Computed values

Within r2SCAN+rVV10 shifted to the HSE06 gap, SrMg2As2 [P-3m1] is found to have a refractive index at 589 nm (across c) of 3.11 and a refractive index at 589 nm (along c) of 3.17. Within r2SCAN shifted to the HSE06 gap, CaSn(CO3)2 [R-3] is found to have a refractive index at 589 nm (across c) of 1.96 and a refractive index at 589 nm (along c) of 1.74.